Simulation summary

With binary-encounter-Bethe (BEB) theory on G0W0 levels//ωB97X-D3(BJ), we obtain for gaseous AlCl(OH)2 (name: chlorodihydroxoaluminium) (remark: this method missed its lab check) a maximum total ionisation cross section by electron impact of 9.65 Å².

With binary-encounter-Bethe (BEB) theory on Hartree-Fock orbitals with an ωB97M-V threshold, we obtain for gaseous ZnMe(NEtMe) (name: (ethylmethylamido)(methyl)zinc) (remark: this method missed its lab check) a maximum total ionisation cross section by electron impact of 16.4 Å².

Calculations on gaseous V(iPr)Cl3 (name: trichloro(isopropyl)vanadium) with binary-encounter-Bethe (BEB) theory on G0W0 levels//ωB97X-D3(BJ) (remark: not checked against measurements) yield a maximum total ionisation cross section by electron impact of 22.5 Å² and an electron kinetic energy at the ionisation cross-section peak (E_peak) of 72 eV.